Calculated properties

tetragonal BaO2 (space group I4/mmm), (001) surface, 13.5 Å film; HSE06@PBE; calculated band-gap energy 4.05 eV
VW2Si6 (space group Immm), (001) surface plane, slab thickness = 19.0 Å; DFT (PBEsol); calculated band-gap energy 0.00 eV
pyrite-type HAlO2, (001) surface plane, slab thickness = 9.5 Å; DFT (PBEsol); calculated band-gap energy 4.25 eV
ordered Ge0.5Si0.5O2 (space group I4_1md); HSE06@PBE; calculated band-gap energy 4.99 eV